Calculated properties

Q: What does optB88-vdW give for MgB2Cl8 (P-3m1) (remark: doubtful)?
A: The direction-averaged hole mass m_h (harmonic mean) is 3.211 mₑ.

Task: estimate the PBEsol result for SnGeSiN₄ (Cm) (+1% biaxial strain in the (001) plane).
Answer: direction-averaged hole mass m_h (harmonic mean) 0.660 mₑ, E_strain 3.308 meV/atom and mean biaxial stress (tension positive) 5.213 GPa

Task: estimate the PW91 result for Zn₆Se₅Te (R3).
Answer: direction-averaged hole mass m_h (harmonic mean) 0.276 mₑ

Q: What does PBE give for CaZn₃O₄ (R3m)?
A: The direction-averaged hole mass m_h (harmonic mean) is 1.027 mₑ.

Q: What does PBE give for NaLiTa₂O₆ (R3) (-2% biaxial strain in the (10-10) plane)?
A: The direction-averaged hole mass m_h (harmonic mean) is 2.463 mₑ, the E_strain is 8.109 meV/atom and the mean biaxial stress (tension positive) is -5.446 GPa.

Task: estimate the PBE result for InAlO3 (P63/mmc) (at 1.5 GPa).
Answer: direction-averaged hole mass m_h (harmonic mean) 1.462 mₑ

Q: What does PBE+D3(BJ) give for Cs2Zn3N2Te (P6/mmm)?
A: The direction-averaged hole mass m_h (harmonic mean) is 0.490 mₑ.

Q: What does GLLB-SC give for Zr₂S₃Se (P3m1)?
A: The direction-averaged hole mass m_h (harmonic mean) is 0.373 mₑ.

Task: estimate the PBEsol result for Sn₃SiO₈ (R-3) (-1% biaxial strain in the (0001) plane) (remark: doubtful).
Answer: direction-averaged hole mass m_h (harmonic mean) 3.000 mₑ

Q: What does r2SCAN give for BeZn₃S₄ (P3m1)?
A: The direction-averaged hole mass m_h (harmonic mean) is 0.534 mₑ.

Task: estimate the PBEsol+D3 result for α-cristobalite-like CO₂ (-3.6% biaxial strain in the (001) plane).
Answer: direction-averaged hole mass m_h (harmonic mean) 1.386 mₑ

Task: estimate the PBE result for Ga₅PAs₄ (R3m) (-1% biaxial strain in the (0001) plane).
Answer: direction-averaged hole mass m_h (harmonic mean) 0.078 mₑ, E_strain 2.382 meV/atom and mean biaxial stress (tension positive) -1.553 GPa

Q: What does PBE give for a 2D form of InGaS₂ (remark: doubtful)?
A: The direction-averaged hole mass m_h (harmonic mean) is 3.698 mₑ.

Task: estimate the r2SCAN result for ZrTi₃O₈ (P1).
Answer: direction-averaged hole mass m_h (harmonic mean) 1.605 mₑ

Task: estimate the AM05 result for NaLi₅P₂ (P3m1) (remark: doubtful).
Answer: direction-averaged hole mass m_h (harmonic mean) 0.611 mₑ

Q: What does revTPSS give for BaCaSn₂O₆ (P4/mmm) (on the lattice of BaPbSn2O6) (remark: doubtful)?
A: The direction-averaged hole mass m_h (harmonic mean) is 1.703 mₑ.

Task: estimate the PBEsol result for Li₂ZnSnSe₄ (I-4) (+1% biaxial strain in the (001) plane).
Answer: direction-averaged hole mass m_h (harmonic mean) 0.410 mₑ

Task: estimate the r2SCAN result for TiSiO4 (Pmc21) (remark: doubtful).
Answer: direction-averaged hole mass m_h (harmonic mean) 1.661 mₑ

Q: What does PBEsol give for MgSnN₂ (R-3m)?
A: The direction-averaged hole mass m_h (harmonic mean) is 0.997 mₑ, the modulus of rigidity (Hill average) is 124.0 GPa, the Hill Young's modulus E_H is 299.2 GPa, the elastic stiffness coefficient c11 is 387.9 GPa and the elastic stiffness coefficient c12 is 93.43 GPa.

Q: What does r2SCAN give for MgZn₂O₃ (Cm) (+3.6% biaxial strain in the (100) plane, other dimensions held)?
A: The direction-averaged hole mass m_h (harmonic mean) is 0.799 mₑ, the E_strain is 28.20 meV/atom and the mean biaxial stress (tension positive) is 9.988 GPa.

Task: estimate the PBEsol result for LaBiAl2O6 (P-3m1) (on the lattice of LaYAl2O6).
Answer: direction-averaged hole mass m_h (harmonic mean) 1.924 mₑ

Q: What does LDA+U give for Cu₂GaAlO₄ (P-3m1) (remark: doubtful)?
A: The direction-averaged hole mass m_h (harmonic mean) is 2.829 mₑ.

Task: estimate the BLYP result for Sc2F3Cl3 (P-6m2) (on the lattice of Lu2F3Cl3) (remark: doubtful).
Answer: direction-averaged hole mass m_h (harmonic mean) 2.312 mₑ

Task: estimate the LAK result for inverse spinel Mg₂SnO₄ (Imma) (+4.5% shear strain between [010] and [001]) (remark: doubtful).
Answer: direction-averaged hole mass m_h (harmonic mean) 2.340 mₑ

Q: What does LDA give for InP (+1.2% biaxial strain in the (001) plane) (remark: doubtful: the gap is so narrow that the bands may be inverted)?
A: The direction-averaged hole mass m_h (harmonic mean) is 0.063 mₑ.
Measurements on unstrained InP (F-43m) find a hole mass of 0.4 m_e (averaged).

Q: What does PBE give for Ga2In3BN6 (Cm)?
A: The direction-averaged hole mass m_h (harmonic mean) is 0.180 mₑ.

Task: estimate the PBE result for Zr₃GeO₈ (Cm) (remark: doubtful).
Answer: direction-averaged hole mass m_h (harmonic mean) 8.659 mₑ

Q: What does PBEsol give for Cs₂AgBiBr₆ (Fm-3m)?
A: The direction-averaged hole mass m_h (harmonic mean) is 0.344 mₑ.

Task: estimate the PBEsol result for AlB₄N₅ (R3m) (-1% biaxial strain in the (10-10) plane).
Answer: direction-averaged hole mass m_h (harmonic mean) 0.979 mₑ, E_strain 3.716 meV/atom and mean biaxial stress (tension positive) -8.595 GPa

Task: estimate the PBEsol result for YSc₄In₂N₇ (R3m) (-2% biaxial strain in the (11-20) plane).
Answer: direction-averaged hole mass m_h (harmonic mean) 0.398 mₑ, E_strain 13.41 meV/atom and mean biaxial stress (tension positive) -8.962 GPa

Q: What does LDA give for Sc2AlGaN4 (Cm)?
A: The direction-averaged hole mass m_h (harmonic mean) is 0.436 mₑ.

Task: estimate the r2SCAN result for Li₂NbVF₆ (R3) (remark: doubtful).
Answer: direction-averaged hole mass m_h (harmonic mean) 2.946 mₑ